## Ru2Mo2Si3Ge (space group P4mm, tetragonal), in the Co2Mo2Si3Ge lattice
HSE06 hybrid DFT results
remark: doubtful
DOS within ~0.2 eV of EF: 0.566 states/eV per atom

## SnO2 (space group Fd-3m), -3.6% uniaxial strain along [110]
DD-r2SCANH results
calculated band gap: 5.07 eV
measured: SnO2 (phase not stated): band gap 3.5 eV (approximate value, undoped n-type)

## CTe2 (space group R-3c)
r2SCAN+rVV10 results
volume per atom: 33.8 Å³ per atom

## Hf4BP3 (space group Pm-3m), at 6 GPa
HSE12s results
DOS within ~0.2 eV of EF: 0.229 states/eV per atom

## PdNiInBi intermetallic (space group P4mm, tetragonal)
SevenNet-0 (machine-learned potential) results
C11: 81.62 GPa
C12: 83.70 GPa
C13: 80.84 GPa
C33: 118.3 GPa
C44: -47.04 GPa

## Ti4Nb4Mo4CoCu3 (space group P-43m, cubic)
HSE06 hybrid DFT results
calculated band gap: 0.00 eV

## lanthanum tantalum oxide LaTaO4 (space group Cmc21, orthorhombic), -1.5% uniaxial deformation along [100]
r2SCAN meta-GGA results
elastic strain energy: 3.202 meV/atom
uniaxial stress (+ tensile, − compressive): -4.809 GPa

## Ga5NAs3Sb (space group R3m)
DFT (PBEsol) results
volume per atom: 21.5 Å³ per atom

## Cu2CdSiTe4 (space group Fmm2, orthorhombic)
HSE06 hybrid DFT results
onset energy of strong light absorption (abs. coeff. 10/μm): 2.256 eV
reflectance R at λ = 589 nm: 29.69 %
real refractive index (589 nm): 3.362
extinction coefficient k at 589 nm: 0.316
real refractive index (193 nm): 1.967
extinction coefficient k at 193 nm: 1.981

## SrCa2Pt9 intermetallic (space group R-3m, rhombohedral)
MACE-MPA-0 (machine-learned potential) results
softest optical mode frequency at q = 0 (negative if unstable): 52.07 1/cm

## V2ZrCo3 intermetallic (space group P4/mmm, tetragonal)
MACE-MPA-0 (machine-learned potential) results
remark: without LO-TO splitting
highest-frequency Γ mode without LO–TO splitting: 213 1/cm

## Sc2Se2Te (space group Immm, orthorhombic)
DFT (PBEsol) results
remark: doubtful
orientationally averaged electronic relative permittivity εr,∞: 12.28
direction-averaged n(0): 3.503

## Ta2RuCo intermetallic (space group P4/mmm, tetragonal), at a pressure of 4 GPa
WC results
net magnetization: 0.00 μB/atom

## titanium tantalum carbide Ti4TaC5 (space group I4/m, tetragonal), at a pressure of 5 GPa
HSE06 hybrid DFT results
volume per atom: 10.0 Å³ per atom

## SrCu2Se2 (space group C2/c)
DFT (PBEsol) results
remark: doubtful
orientationally averaged electronic relative permittivity εr,∞: 8.727
direction-averaged n(0): 2.954

## Ca2FePtO6 (space group R-3)
DFT (PBEsol) results
DOS within ~0.2 eV of EF: 0.369 states/eV per atom
degree of spin polarisation around EF: 44.64 %
largest local spin magnetic moment μ_spin: 2.742 μ_B